Computed values

| formula | space group | case | theory | remark | result |
|---|---|---|---|---|---|
| initially bare rutile-phase GeO₂(110) with O replaced by Br (2 Br per O) at an areal density of 1.9 O nm⁻² | - | 1.07 nm² surface cell | r2SCAN+rVV10 | sensitive to the slab's thickness | average Bader charge, before surface modification, on surface Ge atoms that receive 1 added Br 2.54 e; q_Ge from Bader analysis, averaged over surface Ge with 1 bonded added Br, after modification 2.42 e; mean Ge–O back-bond length before modification, for back bonds that stay intact, surface Ge bonded to 1 of the added Br 1.907 Å; post-modification average Ge–O back-bond distance (unbroken bonds) at surface Ge sites with 1 added Br 1.909 Å |
| gas-phase TS for protolytic formation of SiHI₂N(CH₃)₂ from SiH₂I₂ and HN(CH₃)₂ with release of H₂ | - | on the S = 0 spin surface | ωB97X-D3(BJ) | - | interatomic distance R(Si-H) of the cleaving bond 1.86 Å; Mayer bond order of the breaking Si–H bond 0.48; interatomic distance R(H-N) of the cleaving bond 1.28 Å; Mayer bond order of the breaking H–N bond 0.38; d(Si–N) of the forming bond 1.83 Å; Mayer bond order of the developing silicon–nitrogen bond 0.81 |
| amorphous Ga-Zn mixed oxide with a molar Ga-to-Zn ratio of 5:1 | - | O atom (bonded to 3 Ga and 1 Zn; 2.83 Å from the defect) at an O vacancy with one H 2.1 Å away (charge -1; as H on metal; the missing O was bonded to 3 Ga; the metals nearest to the vacant site are Ga at 1.5 Å, Ga at 1.7 Å, Ga at 2.5 Å, Ga at 3.5 Å and Zn at 3.5 Å) | HSE06 on r2SCAN geometries | such values missed their lab check; a learned potential made the glass; metals trap two of the electrons | C_Q(¹⁷O) 3.51 MHz |
| a bilayer of ZrSSe (S-Zr-Se from the bottom) on GaSe in AbbA BcA stacking | - | sites lettered from the bottom, anions in capitals, strained to a common lattice | optB86b-vdW | not checked against measurements | valence-band maximum (VBM) vs. vacuum above the slab -5.996 eV; CBM energy referenced to the top-surface vacuum level -5.331 eV |
| Si | - | (Au_Si + N_Si) complex, net spin moment: 2 μB for charge 0, 1 μB for charge -1 | r²SCAN | the spin is unsure; this method missed its lab check | acceptor ionization energy (0/−) 0.54 eV; (0/−) thermodynamic transition level below the conduction band edge 0.23 eV |
| the reaction SiHOC(CH3)(CHC(CH3)(O))* → acac* + SiH* on Rh(100) | - | acac: acetylacetonate | harmonic transition-state theory on r2SCAN+rVV10//rev-vdW-DF2 | the same calculation in rev-vdW-DF2 missed its lab check on barriers; the barrier may be too low, as DFT didn't follow the whole path | log10 of the forward rate coefficient in s⁻¹ at 200 °C 7.8; log10 of the forward rate coefficient in s⁻¹ at 300 °C 8.7; log10 of the forward rate coefficient in s⁻¹ at 400 °C 9.3; log10(k_rev/s⁻¹) at 300 °C, per site at unit coverages 5.3 |
| In-Ga-Zn oxide (amorphous, 3:2:1 metal atomic ratio) | - | In atom (bonded to 5 O; 3.70 Å from the defect) at an O vacancy holding one H (charge -1; as H on metal; the missing O was bonded to 1 In, 1 Ga and 2 Zn; nearest metals Ga at 1.8 Å, Zn at 1.8 Å, In at 2.4 Å, Zn at 2.4 Å and Ga at 2.6 Å) | r²SCAN | such values missed their lab check, which had only other elements; a learned potential made the glass; it may ionize in a larger cell; metals trap two of the electrons, and in HSE06 such forms are almost never as stable as charge +1 | nuclear quadrupole interaction constant C_Q(¹¹⁵In) 126 MHz; EFG asymmetry parameter η 0.80 |
| amorphous In-Ga mixed oxide with a molar In-to-Ga ratio of 3:1 | - | O atom (neighbours Ga at 1.93 Å (which has 5 O), In at 2.12 Å (6 O), In at 2.16 Å (6 O), In at 2.33 Å (5 O); 2.7 Å from the defect) at an O vacancy holding one H (charge +1; as H on metal; the missing O was bonded to 3 In and 1 Ga; nearest metals In at 2.1 Å, Ga at 2.2 Å, In at 2.2 Å, In at 2.5 Å and In at 3.4 Å) | LAK ΔSCF on r2SCAN geometries | not checked against measurements; a learned potential made the glass; without the cell's charged background, about 0.2 eV higher per unit of positive charge | O 1s XPS binding energy shift vs. the mean over O atoms in the defect-free film 0.25 eV |
| first transition state in the aqueous cleavage of the Al-N bond of Al(OH)2(H2O)-NHAl(OH)2(H2O) (a cluster model of AlN) by NH2OH (by its O) | - | 3 further explicit waters, etchant at 1 mol/L, a path on which the metal first binds the new group; at this point: Al-O forms | B3LYP-D4/C-PCM | - | interatomic distance r(Al-N) for the bond to the departing group 1.925 Å; magnitude of the imaginary frequency ν‡ 105 cm⁻¹; incipient Al–O bond length 2.631 Å; angle of the bond being formed to the leaving-group bond 80 degrees |
| monoclinic HfO2 | P21/c | Mg on Hf's site next to S on O's site, charge +1, spin 1/2, on the O site with 3 Hf at a mean 2.08 Å, about C1 symmetry, nucleus: O with 3 Hf at 2.06 to 2.16 Å, 2.57 Å from the atom with the most spin | r2SCAN on HSE06 geometries | this charge is never the stable one | ¹⁷O NQCC 1.16 MHz; integrated spin magnetization in the atom's Voronoi volume 0.094 electrons |
| otherwise adsorbate-free InN(101̄0) surface | - | reaction C2H5* + H* → C2H6(g) (recombinative desorption) at two bonded surface atoms (In-C2H5 and N-H), 1.61 nm² surface cell | r2SCAN+rVV10 | - | transition-state interatomic distance of the C–H bond made in the reaction 1.39 Å; TS bond length of the In–C bond that is cleaved 2.46 Å; TS bond length of the N–H bond that is cleaved 1.42 Å; lower bound on the imaginary vibrational wavenumber of the transition state 1593 cm⁻¹ |
| Ru2Al3 | I4/mmm | Ar trapped at a vacancy of Ru, Ar next to 9 Al and 5 Ru | r²SCAN | not checked against measurements; the small cell strains the interstitial, raising its energy | vacancy trapping energy of interstitial argon neglecting zero-point energy (positive when trapping is favorable) 4.98 eV; interstitial Ar–vacancy binding energy including zero-point energy (positive = attractive) 4.99 eV |
| amorphous In-Zn mixed oxide with a molar In-to-Zn ratio of 1:3 | - | O atom (bonded to 4 Zn; 3.94 Å from the defect) at an O vacancy (charge +2; the missing O was bonded to 4 Zn; nearest metals Zn at 2.2 Å, Zn at 2.4 Å, Zn at 2.5 Å, Zn at 2.8 Å and Zn at 3.5 Å) | r²SCAN | such values missed their lab check; a learned potential made the glass | C_Q(¹⁷O) -1.80 MHz; EFG asymmetry parameter η 0.57 |
| KTaO₃ | #221 | cubic perovskite structure, stretched along [100] with the remaining stresses relaxed to zero | r²SCAN | past the first instability in r2SCAN | separation of the tantalum–oxygen neighbours most extended by the load at 1% applied tensile strain 2.015 Å; separation of the tantalum–oxygen neighbours most extended by the load at 2.5% applied tensile strain 2.045 Å; separation of the tantalum–oxygen neighbours most extended by the load at 5% applied tensile strain 2.095 Å; separation of the tantalum–oxygen neighbours most extended by the load at 7.5% applied tensile strain 2.145 Å; separation of the tantalum–oxygen neighbours most extended by the load at 10% applied tensile strain 2.195 Å; separation of the tantalum–oxygen neighbours most extended by the load at 12.5% applied tensile strain 2.245 Å |
| bare molybdenum (110) substrate | - | band of the bend of CH bonded to two C and Mo (the lower in wavenumber of 2 such; one mode per cell) at the reacting site after the step RuCp2 → Ru(C5H5)* + C5H5*, cell area 1.1 nm² | PBEsol | such values missed their lab check in r2SCAN+rVV10; the product may have lower forms | harmonic frequency ω 634 cm⁻¹ |
| GaAlSb₂ | #115 | Pd_Ga center, ordered compound, μ_i set to the pure elements | HSE06 | a lower state may be missing; a hybrid suits this metal reservoir poorly; not checked against measurements | E_form (E_F at midgap) 1.29 eV; equilibrium charge state for a mid-gap Fermi level -1 e; formation energy at the VBM for charge state 0 1.40 eV; formation energy at the VBM for charge state -1 1.83 eV |
| Ge | - | (C_Ge + Hᵢ) complex, at the measured lattice, charge 0, spin 1/2, about C3v symmetry, nucleus: Ge with 4 Ge at 2.41 to 2.45 Å, 2.41 Å from the atom with the most spin, mean of 3 alike | r2SCAN on HSE06 geometries | - | integrated spin magnetization in the atom's Voronoi volume 0.018 electrons |
| interstitial O in non-crystalline In-Zn oxide of metal ratio In:Zn = 5:1 | - | at a site where it relaxes in charge state 0 to a peroxide ion, with O–In bonds of 2.12 and 2.19 Å on one O and 2.18 and 2.42 Å on the other | HSE06 (relaxed in HSE06) | a learned potential made the glass; not checked against measurements, and a related check on crystals missed; the RPA puts such levels lower in energy; one site in one model | (0/2−) thermodynamic transition level below the conduction band edge 0.36 eV |
| monoclinic ZrO₂ | #14 | (Cl_O + N_O) complex, charge +3, spin 1/2, on the O site with 3 Zr at a mean 2.09 Å and the O site with 3 Zr at a mean 2.09 Å, about C1 symmetry, nucleus: O with 3 Zr at 2.09 to 2.19 Å, 2.68 Å from the atom with the most spin | HSE06 | - | smallest-magnitude principal value of the ¹⁷O hyperfine tensor 0.88 MHz; intermediate-magnitude principal value of the ¹⁷O hyperfine tensor 1.26 MHz; ¹⁷O A-tensor eigenvalue of largest magnitude -9.76 MHz; A_iso^core(¹⁷O) 2.82 MHz |
| 4H-SiC(112̄0) surface covered with H atoms | - | reaction SiH2Cl2(g) + H* → SiH2Cl* + HCl(g) (exchange with a surface group; the molecule's Si atom gives one of its own H atoms to the leaving group, and takes the surface's) at a surface Si atom, 1.07 nm² supercell | rev-vdW-DF2//r2SCAN+rVV10 | not checked against measurements; a lower path may exist | activation energy E_a measured from the adsorbed state 2.51 eV; saddle-point energy relative to the reactant asymptote 2.19 eV; backward activation energy from the adsorbed product complex 1.65 eV; largest energy rise from any state to any later state along the reaction coordinate, including product desorption 2.51 eV |
| initially clean TiO₂-ended tetragonal SrTiO₃(001) slab in which 5.0 O nm⁻² have each been replaced by 2 Br | - | removal of one surface atom as TiBr4(g), 1.21 nm² surface cell | r2SCAN+rVV10 | not checked against measurements; a rebuilt layer, which a real surface needn't reach; an upper bound | E_removal (easiest site found, any ligands from the surface) 2.76 eV |
| Ga vacancy near the SiO₂/GaN(11̄00) interface | - | 0.6 Å deep in GaN from interface 2, site coordinated by 3 N and 1 O | HSE06 | one site in one model; shallow levels aren't counted; includes a wider rearrangement of the stack; the carrier is trapped on other atoms nearby | most stable defect charge state with the Fermi energy at the valence-band maximum of GaN 3 e; stable charge q at the GaN conduction-band edge Fermi level position -3 e |
| HfZrO4 | Pc | W on Hf's site next to a vacancy of O, polar orthorhombic phase, Hf and Zr in alternate (001) planes, charge -1, spin 1/2, on the O site with 1 Hf and 2 Zr at a mean 2.11 Å, about C1 symmetry, nucleus: Hf with 7 O at 2.04 to 2.25 Å, 3.43 Å from the atom with the most spin | PBEsol on HSE06 geometries | hardly checked against measurements for such a metal; this charge is never the stable one; the ground state is unsure; the isotropic part lacks core polarization | A_iso(¹⁷⁷Hf) 18.1 MHz; ¹⁷⁷Hf dipolar HFC A_dip (A∥ = A_iso + 2A_dip) 0.41 MHz |
| cyclo[C(CHCH3)CHCHCHCH] adsorbed on Ir(111) precovered with 3.9 N per nm² | - | 1.03 nm² cell | rev-vdW-DF2 | - | net QTAIM charge on the adsorbate -0.05 e; change in work function due to adsorption -1.23 eV; ω_max of the adsorbate (harmonic) 3106 cm⁻¹ |